Calculated properties

* gaseous NiCp(NO): PBE0-D3(BJ) distance from the Ni center to the coordinated C atom 2.112 Å, distance from the Ni center to the coordinated N atom 1.628 Å, intrinsic atomic orbital charge of the central Ni atom 0.88 e, partial atomic charge of the central Ni by Bader partitioning 0.72 e
* gaseous Ni(C2H4), name: (ethylene)nickel: ωB97X-D3(BJ) centre-to-ligand Ni–C distance 1.892 Å
* transition state of the gas-phase silylation Ni(CH2CHCH2)Cp + SiH4 → Ni(SiH3)Cp + CH3CHCH2, reaction path with spin multiplicity 3: ωB97X-D3(BJ) Ni-C distance (breaking bond) 2.12 Å, Mayer bond order for the Ni-C bond being cleaved 1.24, H-Si distance (breaking bond) 1.89 Å, Mayer bond order for the H-Si bond being cleaved 0.32, incipient Ni–Si bond distance 2.35 Å, Mayer bond order (MBO) of the Ni–Si bond being formed 0.60
* transition state of the gas-phase ligand exchange Ni(CH2CHCH2)Cp + Si2H6 → NiHCp + CH2CHCH2SiH2SiH3, reaction path with spin multiplicity 3: ωB97X-D3(BJ) Ni-C distance (breaking bond) 2.13 Å, Mayer bond order for the Ni-C bond being cleaved 1.04, Si-H distance (breaking bond) 1.81 Å, Mayer bond order for the Si-H bond being cleaved 0.36, incipient Ni–H bond distance 1.59 Å, Mayer bond order (MBO) of the Ni–H bond being formed 0.56
* the reactant complex of the gas-phase ligand exchange Ni(CH2CHCH2)2 + Zn(C2H5)2 → Ni(CH2CHCH2)(C2H5) + Zn(CH2CHCH2)(C2H5), singlet: ωB97X-D3(BJ) Ni-C bond length (bond that breaks during the reaction) 1.99 Å, MBO of the Ni–C bond that breaks in the reaction 1.76, Zn-C bond length (bond that breaks during the reaction) 1.99 Å, MBO of the Zn–C bond that breaks in the reaction 0.96, Ni–C distance (bond formed in the reaction) 3.40 Å, Mayer bond order of the new Ni–C bond made by the reaction 0.00
* an intermediate of the gas-phase ligand exchange Ni(CH2CHCH2)2 + Al(CH3)3 → Ni(CH2CHCH2)(CH3) + Al(CH2CHCH2)(CH3)2, singlet, with both the old and the new bonds: ωB97X-D3(BJ) Ni-C bond length (bond that breaks during the reaction) 2.10 Å, MBO of the Ni–C bond that breaks in the reaction 0.91, Al-C bond length (bond that breaks during the reaction) 2.20 Å, MBO of the Al–C bond that breaks in the reaction 0.47, Ni–C distance (bond formed in the reaction) 2.02 Å, Mayer bond order of the new Ni–C bond made by the reaction 0.69
* transition structure for formation of Ni(CH2CHCH2)(C2H5) and Zn(CH2CHCH2)(C2H5) via gas-phase ligand exchange of Ni(CH2CHCH2)2 with Zn(C2H5)2, singlet PES: ωB97X-D3(BJ) Ni-C distance (breaking bond) 2.03 Å, Mayer bond order for the Ni-C bond being cleaved 1.28, Zn-C distance (breaking bond) 2.17 Å, Mayer bond order for the Zn-C bond being cleaved 0.49, incipient Ni–C bond distance 2.15 Å, Mayer bond order (MBO) of the Ni–C bond being formed 0.50
* TS of the protolysis Ni(CH2CHCH2)2(g) + HCl(g) → Ni(CH2CHCH2)Cl(g) + CH3CHCH2(g), singlet PES: ωB97X-D3(BJ) Ni-C distance (breaking bond) 1.97 Å, Mayer bond order for the Ni-C bond being cleaved 1.60, H-Cl distance (breaking bond) 1.57 Å, Mayer bond order for the H-Cl bond being cleaved 0.47, incipient Ni–Cl bond distance 2.51 Å, Mayer bond order (MBO) of the Ni–Cl bond being formed 0.37